{"formula": "PtNi2Si3", "sg": "R3m", "xc": "r2SCAN+SOC", "average DOS within approximately ±0.4 eV of the Fermi level [states/eV per atom]": 0.394}